First-principles data

Q: What does HSE06 ΔSCF on r2SCAN+rVV10 geometries give for a surface O atom (bonded to H and Si, and to Al of the adsorbate; level with the adsorbate-free surface's top heavy atom) beside the adsorbed product of the step O-AlEt2* → O-Al(CH2CH2)* + C2H6 (earlier: AlEt3 monomer binds at O-H and loses Et as C2H6) on (101) face of alpha-cristobalite SiO2 carrying 4.9 hydroxyls per square nanometre as single silanols (surface concentration Γ = 0.61 nm⁻²) (remark: its lab check passed, but had no case like this; the product may have lower forms)?
A: The core-level O 1s binding energy (from the vacuum level of the adsorbate-free surface, calibrated to one measured line) is 540.31 eV and the core-level O 1s binding-energy shift (relative to the substrate's own line) is 2.36 eV.

Task: estimate the PBEsol ΔSCF on r2SCAN+rVV10 geometries result for a surface O atom (bonded to 2 Hf, and to Hf of the adsorbate; 0.1 Å above the adsorbate-free surface's top heavy atom; one of 2 alike) beside intact adsorbed HfCp(NMe2)3 on clean (001)-oriented monoclinic HfO2 surface (surface concentration Γ = 0.95 nm⁻²) (remark: its lab check passed, but had no case like this; the surface is metastable, as it has a lower form; partly dissociated, with a bond stretched by over 18%; a bond of the surface opens).
Answer: core-level O 1s binding energy (from the vacuum level of the adsorbate-free surface, calibrated to one measured line) 535.30 eV and core-level O 1s binding-energy shift (relative to the substrate's own line) -0.88 eV